Calculated properties

Within PBE0-D3(BJ), gaseous AgH is found to have an interatomic distance between the central silver atom and the hydrogen atom of the ligand of 1.624 Å, an IAO charge on the central Ag of 0.25 e and an atoms-in-molecules (AIM) charge of the central Ag atom of 0.18 e.